Simulation summary

InCa3 [Fm-3m, #225], -1% isotropic strain within the (001) plane; PBEsol; DOS near E_F (about ±0.2 eV) 0.704 states/eV per atom; mean Fermi speed 3.953 10⁵ m/s; elastic strain energy 0.625 meV/atom; mean biaxial stress (tension positive) -0.285 GPa
GaAgSeTe [P4mm, #99], at the lattice parameters of InGaSeTe; optB86b-vdW (remark: doubtful); DOS near E_F (about ±0.2 eV) 0.536 states/eV per atom
Sc2Sr2CAs2 [P-6m2, #187]; r²SCAN (remark: doubtful); DOS near E_F (about ±0.2 eV) 0.118 states/eV per atom
TiBi2ScO6 [R3, #146], (0001) biaxial strain, ε_∥ = -4.5%, ε_⊥ = 0; r2SCAN+rVV10; DOS near E_F (about ±0.2 eV) 0.442 states/eV per atom
beta-brass (CuZn) [Pm-3m]; PBE; DOS near E_F (about ±0.2 eV) 0.244 states/eV per atom; mean Fermi speed 13.52 10⁵ m/s
Hg2SbCl [R3m, #160]; PBEsol; DOS near E_F (about ±0.2 eV) 0.191 states/eV per atom; mean Fermi speed 3.468 10⁵ m/s
CuPt-ordered GaInSb2 [R3m, #160]; PBEsol; DOS near E_F (about ±0.2 eV) 0.022 states/eV per atom
Cd3Ba3SiGe2 [R32, #155]; PBE; DOS near E_F (about ±0.2 eV) 0.340 states/eV per atom
CuLaGe [P6_3/mmc, #194]; rSCAN (remark: doubtful); DOS near E_F (about ±0.2 eV) 0.176 states/eV per atom
Pt2Mn3Re3 [P-6m2, #187]; PBEsol (remark: doubtful); DOS near E_F (about ±0.2 eV) 0.420 states/eV per atom
GaYN2 [P4/mmm]; optB86b-vdW (remark: doubtful); DOS near E_F (about ±0.2 eV) 0.147 states/eV per atom
Cd3SSe2 [P-3m1, #164], under 3 GPa; LDA (remark: doubtful); DOS near E_F (about ±0.2 eV) 0.179 states/eV per atom